Simulation summary

BEEF-vdW gives the tetragonal Cs2PdH4(100) surface [P42/mnm] (12.2-Å-thick slab) an E_vac − E_CBM of 1.7 eV. PBEsol gives S_I in a sheet of strontium hydride iodide (on 1 of 8 sublattice sites) an E_vac − E_CBM of 5.8 eV. HSE12s predicts that the trigonal In2Al2NP3(11-20) surface [P3m1] (5.8-Å-thick slab) has an E_vac − E_CBM of 4.0 eV. HSE06 predicts that the orthorhombic KPbF2Br(110) surface [Cmcm] (10.8-Å-thick slab) has an E_vac − E_CBM of 1.1 eV.